Calculated properties

ωB97M-V//r2SCAN+rVV10 predicts that the etch step (*O)2SiF2 + HF(g) + NH3(g) → (*O)SiF3 + *OH + NH3(g) (HF breaking the Si-O back bond, with NH3 as the proton's relay) on α-quartz SiO$_2$(0001) with 9.7 Q2 silanols (OH groups) per nm² (1.44 nm² surface cell) (remark: r2SCAN+rVV10 missed its lab check on barriers; a barrierless path may exist; a better way to the gas may need less; a higher saddle may lie on the way; the saddle covers only a later part of the step) has an overall barrier including desorption (largest rise from any state to a later one) of 1.33 eV. r2SCAN+rVV10 on rescaled rev-vdW-DF2 geometries gives outward oxygen transport at the (100)-oriented iridium surface (O coverage 1.7 nm⁻², lowest-energy subsurface site (depth ≤ 2.15 Å) → lowest-energy adsorption site) (remark: the same calculation in rev-vdW-DF2 missed its lab check; the real surface reconstructs, unlike this one) an overall energy barrier without zero-point correction of 0.14 eV. r2SCAN+rVV10 predicts that the etch step *ZnF2 + *O + HF(g) + H2O(g) → *ZnF2-F + *O-H + H2O(g), where F is shared with Zn and Zn (HF splitting its H-F bond over ZnF2 and O, with H2O as the proton's relay) on fluorinated wurtzite ZnO(0001), with 5.6 bridging F per nm² (1.08 nm² surface cell) (remark: not checked against measurements; a higher saddle may lie on the way; other bonds change too; the barrier may be largely the molecule's release from another site; the polar slab has an unscreened field) has an overall barrier including desorption (largest rise from any state to a later one) of 1.29 eV. HSE06-D3(BJ)//r2SCAN+rVV10 gives the ligand transfer F* + CCl4 → Cl* + CFCl3, which hands Cl to a top In atom (originally bonded to 6 F) on InF$_3$(01$\bar{1}$2) surface (1.17 nm² surface cell) (remark: r2SCAN+rVV10 missed its lab check on barriers; includes a rearrangement after desorption; the saddle may be that of another motion) an overall barrier including desorption (largest rise from any state to a later one) of 1.22 eV. RPBE on rescaled rev-vdW-DF2 geometries gives fluorine in-diffusion at the Al-terminated (001) surface of θ-CuAl$_2$ (θ_F = 9.6 nm⁻² (7 atoms/cell), least-bound atom, IS: lowest subsurface minimum at depth ≤ 2.15 Å, FS: lowest minimum at depth 2.15–5 Å, rest of the adlayer still adsorbed) (remark: not checked against measurements; the layer reconstructs the surface, and other reconstructions may be lower; a whole plane shifted sideways, so it may depend on the slab's size; metastable, as a structure with a displaced host atom lies lower; a lower minimum on the outer side makes the barrier from there higher; the saddle leads to a state with a displaced host atom) an overall energy barrier without zero-point correction of 0.61 eV. RPBE on rescaled rev-vdW-DF2 geometries predicts that outward diffusion of N at the Cu(100) surface (the most weakly bound atom of an adsorbed layer of 5.1 N atoms/nm² (3 per cell), with the others left on the surface, from its most stable site 2.15 to 4.3 Å deep to that up to 2.15 Å deep) (remark: not checked against measurements) has an overall energy barrier without zero-point correction of 0.99 eV. RPBE//r2SCAN+rVV10 gives the ligand transfer F* + SiI(CH3)3 → I* + SiF(CH3)3, which hands I to the added Al atom (originally bonded to 5 F) on α-AlF3(01-12) with one added AlF3 unit (1.92 nm² cell) (remark: r2SCAN+rVV10 missed its lab check on barriers; a higher saddle may lie on the way; a lower path may exist; the barrier may be largely the molecule's release from another site; the product has a lower form) an overall barrier including desorption (largest rise from any state to a later one) of 1.97 eV. RPBE on rescaled rev-vdW-DF2 geometries gives N diffusion into the Rh(100) surface (10.4 N/nm² (6/cell), weakest-bound adatom, surface → subsurface (≤ 2.15 Å deep), most stable site of each, rest on the surface) (remark: not checked against measurements; metastable, as a structure with two adatoms bonded lies lower; a lower route may have been missed) an overall energy barrier without zero-point correction of 0.72 eV. rev-vdW-DF2//r2SCAN+rVV10 gives the reaction SiCl3* + H* → SiCl2* + HCl(g) (elimination from an adsorbed fragment; the group's Cl leaves with the other site's H) at neighbouring atoms of two dimers in one row (Si-SiCl3 and Si-H) on Si(001)-(2×1):H surface, apart from the reacting sites (2.36 nm² surface cell) (remark: not checked against measurements; a lower path may exist; the path ends above the lowest product, and the step's own rise may be far lower; the path's product lies well above the lowest) an overall energy barrier including desorption (largest rise from any state to a later one) of 3.33 eV. BEEF-vdW on rescaled rev-vdW-DF2 geometries gives outward hopping of F atoms at the RhAl(110) surface with Al/Rh termination (the most weakly bound atom of an adsorbed layer of 10.6 F atoms/nm² (8 per cell), with the others left on the surface, from its most stable site 2.15 to 4.3 Å deep to that on the surface) (remark: not checked against measurements; the layer reconstructs the surface, and other reconstructions may be lower; metastable, as a structure with a displaced host atom lies over 1 eV lower) an overall energy barrier without zero-point correction of 0.24 eV. r2SCAN+rVV10 on rescaled rev-vdW-DF2 geometries predicts that O diffusion into the Ru(10$\bar{1}$1) surface (1.5 O nm⁻², initial state: lowest-energy site ≤ 2.15 Å deep, final state: lowest-energy site 2.15–4.3 Å deep) (remark: the same calculation in rev-vdW-DF2 missed its lab check) has an overall energy barrier without zero-point correction of 2.38 eV. HSE06-D3(BJ)//r2SCAN+rVV10 predicts that the reaction O-H* + Si(OEt)4 → O-Si(OEt)3* + EtOH (first ligand exchange) on hydroxylated monoclinic HfO2(-111), with 2.3 terminal OH and 2.3 bridging OH per nm² (1.31 nm² cell) (remark: r2SCAN+rVV10 missed its lab check on barriers; the path ends above the lowest product, and the step's own rise may be far lower) has an overall energy barrier including desorption (largest rise from any state to a later one) of 0.90 eV. r2SCAN+rVV10 predicts that the etch step *Ti + *NH2 + HBr(g) → *Ti-Br + NH3(g) (HBr turning NH2 into NH3; once the site has reacted with 2 HBr) on bare TiN(100) (1.16 nm² cell) (remark: not checked against measurements; a barrierless path may exist; a higher saddle may lie on the way) has an overall barrier including desorption (largest rise from any state to a later one) of 1.07 eV. RPBE on rescaled rev-vdW-DF2 geometries gives O in-diffusion at the Al-terminated (110) surface of γ-TiAl (indices of the four-atom cell, the most weakly bound atom of an adsorbed layer of 10.2 O atoms/nm² (7 per cell), with the others left on the surface, from its most stable site up to 2.15 Å deep to that 2.15 to 5 Å deep) (remark: not checked against measurements; metastable, as a structure with another adatom moved lies lower) an overall energy barrier without zero-point correction of 1.34 eV. ωB97M-V//r2SCAN+rVV10 predicts that the ligand transfer F* + Al(C2H5)3 → C2H5* + AlF(C2H5)2, which hands C2H5 to a top Zr atom (originally bonded to 6 F) on (100)-oriented β-ZrF$_4$ surface (1.54 nm² surface cell) (remark: r2SCAN+rVV10 missed its lab check on barriers; a higher saddle may lie on the way; a lower path may exist; the product has a lower form) has an overall barrier including desorption (largest rise from any state to a later one) of 2.50 eV. HSE06-D3(BJ)//r2SCAN+rVV10 with a ωB97M-V cluster correction predicts that the etch step (*Ge)(*GeH)2Ge• + Cl2(g) → (*Ge)(*GeH)2GeCl + Cl(g) (the dangling bond taking Cl from Cl2) on H-Ge(110) surface with each top Ge atom singly terminated (1.36 nm² surface cell) (remark: r2SCAN+rVV10 missed its lab check on barriers; no saddle was found; other bonds change too; semilocal DFT tends to lower or remove radicals' barriers; the barrier from the intact adsorbed state is unknown) has an overall energy barrier (largest increase from any state to a subsequent one, including desorption) of 1.47 eV.